DFT results

When calcium diantimonide [Fddd] is calculated with HSE12s (remark: doubtful), the average DOS within approximately ±0.4 eV of the Fermi level is 0.239 states/eV per atom.
We ran PBEsol on a substitutional gallium impurity at the zinc site (site 3 of 3) in MgCd2Zn3Te6 [Pm] (substitution level 1/12) and found that its calculated widest band gap in the vicinity of the Fermi level is 0.635 eV and its calculated HOMO-LUMO energy gap ΔEHL is 0.000 eV.
When a substitutional zinc impurity at the carbon site in disilver carbonate [P2_1/m] (substitution level 1/6) is calculated with r2SCAN+D3(BJ)-ATM, the ΔE_sub is 3.1 eV.
We ran r²SCAN on a neutral gallium vacancy (next to 1 N) in Ga2Al2NP3 [P1] (relative to the pure elements, supercell of 32 atoms) and found that its formation energy is 3.6 eV.
We ran HSE06 on CuAg3In4Te8 [R3m] and found that its average DOS within approximately ±0.4 eV of the Fermi level is 0.073 states/eV per atom.
When a neutral Ag interstitial in LaAg8Zn4 [C2/m] (26-atom cell) is calculated with HSE06, the average DOS within approximately ±0.4 eV of the Fermi level is 0.311 states/eV per atom.
We ran r2SCAN+rVV10 on Ca2Rh3P [R-3m] and found that its average DOS within approximately ±0.4 eV of the Fermi level is 0.457 states/eV per atom.
We ran HISS+SOC on Cd4ZnS4Te [R3m] and found that its calculated bandgap is 0.5 eV.
When NaLiTaNbTe4 [C2/m] is calculated with PET-MAD-S 1.6 (machine-learned potential), the compression modulus is 50 GPa.
When a neutral B vacancy in Ti3Co5B2 [P4/mbm] (40-atom cell, from the pure elements) is calculated with PBEsol (remark: doubtful), the formation energy is 1.8 eV.
When Fe2CoNi4 [R3m] is calculated with PBEsol, the magnetization M is 1.3 μB per atom.
When a neutral molybdenum-on-tungsten antisite defect (site 1 of 2) in W4MoSi10 [Immm] (relative to the pure elements, supercell of 30 atoms) is calculated with r²SCAN, the formation energy is -0.5 eV.
When the TiPt2Cu (100) surface [I4/mmm] (7.8 Å slab) is calculated with r²SCAN, the average DOS within approximately ±0.2 eV of the Fermi level is 1.014 states/eV per atom.
When ZrPbO4 [I4_1md] is calculated with HSE06, the volume is 13 Å3/atom.
We ran HSE06 on a neutral nitrogen vacancy (site 2 of 4) in Hf4NbCN4 [R3m] (30-atom supercell) and found that its average DOS within approximately ±0.4 eV of the Fermi level is 0.270 states/eV per atom.
We ran optB88-vdW on a neutral zinc self-interstitial in ZnVF5 [C2/c] (28-atom supercell) and found that its total spin moment ms of the cell is 10 Bohr magnetons and its max. atomic spin moment ms is 2.392 Bohr magnetons.
We ran PBEsol on Pd substituting for Ni (site 2 of 3) in Ba6Ni5O15 [R32] (1 in 5) and found that its total spin moment ms of the cell is 2 Bohr magnetons and its max. atomic spin moment ms is 1.482 Bohr magnetons.
We ran LDA on a substitutional gallium impurity at the mercury site in BaHg2 [Imma] (substitution level 1/16) (remark: doubtful: it includes the strain energy of another functional's geometry) and found that its ΔE_sub is -0.7 eV.
We ran r²SCAN on CoIr2Ni3GeSi5 [Pmm2] and found that its average DOS within approximately ±0.4 eV of the Fermi level is 0.286 states/eV per atom, its spin polarization P close to the Fermi level is -11.89 %, its max. atomic spin moment ms is 0.673 Bohr magnetons and its energy of mixing ΔE_mix (reference states: Co3Ni3GeSi5 and Ir3Ni3GeSi5, both in space group Pmm2) is 8.634 meV per atom.
When the RbCrI3 (100) surface [C2/m] (6.8 Å slab) is calculated with HSE12 (remark: doubtful: it includes the strain energy of another functional's geometry), the surface formation energy is 0.1 J m⁻².
When a substitutional tantalum impurity at the hafnium site in Mg2Hf2Pt3 [R-3m] (substitution level 1/8) is calculated with optB88-vdW, the average DOS within approximately ±0.4 eV of the Fermi level is 0.479 states/eV per atom.
We ran HSE12 on the Sc4Pd2CuIn (10-10) surface [R-3m] (6.8 Å slab) and found that its average DOS within approximately ±0.2 eV of the Fermi level is 0.450 states/eV per atom.
When the YbMgGe (100) surface [Pnma] (3.6 Å slab) is calculated with HISS (remark: doubtful: this k-mesh is coarse for a metal), the E_vac − E_CBM is 2.2 eV.
We ran PBEsol on SrTeH2F4 [P-1] (remark: doubtful) and found that its average distance from F to the nearest atom is 2.076 Å.
When the (100) surface of ScVSb [Pnma] (10.7 Å film) is calculated with PBEsol, the WF is 2.8 eV.
We ran r²SCAN on Ga substituting for In in Ca2Zn3In [Cm] (1 in 4) and found that its average DOS within approximately ±0.4 eV of the Fermi level is 0.437 states/eV per atom.
We ran WC on Mn4Ir2Rh4Pt2Al3Ga [Fmm2] and found that its average DOS within approximately ±0.4 eV of the Fermi level is 0.387 states/eV per atom, its spin polarization P close to the Fermi level is 38.97 % and its max. atomic spin moment ms is 3.564 Bohr magnetons.
We ran HSE06 on Sr2Pb2S2TeSe [Pm] and found that its energy of mixing ΔE_mix (reference states: SrPbSSe and SrPbSTe, both in space group R3m) is 11.98 meV per atom.
When a substitutional silver impurity at the cadmium site in MgCdZn2O4 [P2/m] (substitution level 1/4) is calculated with r²SCAN, the lattice parameter a is 5.362 Å, the cell length b is 3.073 Å, the c-axis lattice parameter is 5.412 Å, the mean dopant-site bond length (CN = 6) is 2.308 Å and the per-atom volume change ΔV/V0 is -0.348 %.
We ran r²SCAN on a neutral hafnium vacancy (site 2 of 2) in Hf2CSn [R3m] (28-atom supercell) and found that its average DOS within approximately ±0.4 eV of the Fermi level is 0.320 states/eV per atom.
When a substitutional sulfur impurity at the iodine site (next to 2 Ca and 1 Sr) in a sheet of Sr2CaI6 (substitution level 1/18) is calculated with PBEsol, the IP is 6.2 eV.
We ran HSE06 on the V5Mo2 (100) surface [C2/m] (13.4 Å slab) (remark: doubtful: it includes the strain energy of another functional's geometry) and found that its surface formation energy is 3.1 J m⁻².